Simulation summary

Mg on B's site next to interstitial H in BN (F-43m) (charge 0, atom: N with 3 B at 1.50 to 1.51 Å and 1 Mg at 1.82 Å, 1.8 Å from the defect) was studied in r2SCAN, where its ground-state Bader charge of N equals -2.23 e and its change in N Bader charge relative to the perfect crystal equals -0.04 e.
An N atom (bonded to 2 C and Zr) of intact adsorbed ZrCp(NMe2)3 on W(110) (clean surface) (coverage 0.88 per nm²) was studied in r2SCAN on r2SCAN+rVV10 geometries (remark: partly dissociated, with a bond stretched by over 18%; the hole is probably overscreened in this small cell; a charge-transfer final state, so the main line may lie higher), where its final-state partial charge on N from Bader analysis, including the charge of the core hole equals -1.19 e and its adsorbate's uptake of Bader electrons in response to core ionisation (overstates the charge transfer) equals 0.81.
A surface N atom (bonded to 2 H and Si, and to Zr of the adsorbate; level with the adsorbate-free surface's top heavy atom; one of 2 alike) beside intact adsorbed ZrCl4 on amorphous Si2N2O terminated with 1.7 NH2, 3.4 OH and 3.4 NH per nm² (coverage 0.85 per nm²) was studied in r2SCAN on r2SCAN+rVV10 geometries (remark: one small patch, and a learned potential made the glass; the surface is metastable, as it has a lower form), where its Bader charge on N in the ground state equals -1.62 e and its final-state partial charge on N from Bader analysis, including the charge of the core hole equals -1.43 e.
A fluorine-for-nitrogen substitution paired with a calcium-for-gallium substitution (F_N–Ca_Ga) in wurtzite GaN (P6_3mc) (charge -1, atom: N with 3 Ga at 1.87 to 1.90 Å and 1 Ca at 2.26 Å, 2.3 Å from the defect) was studied in r2SCAN, where its ground-state Bader charge of N equals -1.65 e and its change in N Bader charge relative to the perfect crystal equals -0.04 e.
An N atom (bonded to 2 C and Zr) of intact adsorbed ZrCp(NMe2)3 on pristine NiSi(010) in the Pnma setting with b as the smallest lattice parameter (coverage 0.44 per nm²) was studied in r2SCAN on r2SCAN+rVV10 geometries (remark: the thin slab distorts; the surface is metastable, as it has a lower form; partly dissociated, with a bond stretched by over 18%), where its Bader charge on N in the ground state equals -1.24 e, its final-state partial charge on N from Bader analysis, including the charge of the core hole equals -1.19 e and its adsorbate's uptake of Bader electrons in response to core ionisation (overstates the charge transfer) equals 0.65.
An N atom (in C2H6N; bonded to 2 C, and to 2 Re of the surface) of the adsorbed product of the step SiMe3(NMe2) → SiMe3* + NMe2* on Re(0001) (clean surface) (coverage 0.95 per nm²) was studied in r2SCAN on r2SCAN+rVV10 geometries (remark: the product may have lower forms), where its Bader charge on N in the ground state equals -1.13 e, its final-state partial charge on N from Bader analysis, including the charge of the core hole equals -1.15 e and its adsorbate's uptake of Bader electrons in response to core ionisation (overstates the charge transfer) equals 0.62.
An N atom (bonded to 2 C and Si, and to La of the surface) of intact adsorbed SiMe3(NMe2) on bare hexagonal La2O3(0001) (coverage 0.83 per nm²) was studied in r2SCAN on r2SCAN+rVV10 geometries, where its Bader charge on N in the ground state equals -1.49 e.
Within r2SCAN on r2SCAN+rVV10 geometries, an N atom (bonded to 2 H and N) of intact adsorbed N2H4 on bare Si0.5Ge0.5(100), with buckled dimers (p(2×2)) (coverage 0.82 per nm²) (remark: one random arrangement of the alloy; less sure, as electrons probably drifted into a level that the hole pulls down) is found to have a final-state partial charge on N from Bader analysis, including the charge of the core hole of -0.93 e and an adsorbate's uptake of Bader electrons in response to core ionisation (overstates the charge transfer) of 0.35.
Within r2SCAN on r2SCAN+rVV10 geometries, an N atom (bonded to H and 2 Si) of intact adsorbed SiMe3(NHSiMe3) on monoclinic HfO2 with a fluorinated (001) face carrying bridging fluorine at an areal density of 7.6 nm⁻² (coverage 0.95 per nm²) (remark: one of several forms of this termination; the surface is metastable, as it has a lower form) is found to have a Bader charge on N in the ground state of -1.98 e, a final-state partial charge on N from Bader analysis, including the charge of the core hole of -1.54 e and an adsorbate's uptake of Bader electrons in response to core ionisation (overstates the charge transfer) of 0.09.
a single N atom inserted into amorphous Ru70Ta30 (in one cell, at the most stable site, with nearby atoms Ta 2.05, Ta 2.09, Ru 2.10, Ta 2.13, Ru 2.14 Å away) was studied in r2SCAN (remark: a learned potential made the glass), where its Bader charge on N equals -1.39 e, its approximate partial molar volume of nitrogen (per atom) equals 4.2 Å³ and its largest shift in a host atom's position (one tantalum atom) equals 0.32 Å.
Within r2SCAN, B on Al's site next to Li on Al's site in wurtzite AlN (P63mc) (charge -2, atom: N with 1 B at 1.54 Å, 2 Al at 1.86 to 1.87 Å and 1 Li at 2.12 Å, 1.5 Å from the defect) is found to have a ground-state Bader charge of N of -2.31 e and a change in N Bader charge relative to the perfect crystal of 0.09 e.
An N atom (bonded to 2 C and Ta, and to Si of the surface; one of 2 alike) of intact adsorbed Ta(NtBu)(NEt2)3 on bare Si(100), with buckled dimers (p(2×2)) (coverage 0.42 per nm²) was studied in r2SCAN on r2SCAN+rVV10 geometries (remark: at best metastable, as a reacted form is lower), where its Bader charge on N in the ground state equals -1.46 e, its final-state partial charge on N from Bader analysis, including the charge of the core hole equals -1.30 e, its adsorbate's uptake of Bader electrons in response to core ionisation (overstates the charge transfer) equals 0.27 and its initial-state N 1s CLS range over like atoms (max − min) equals 0.12 eV.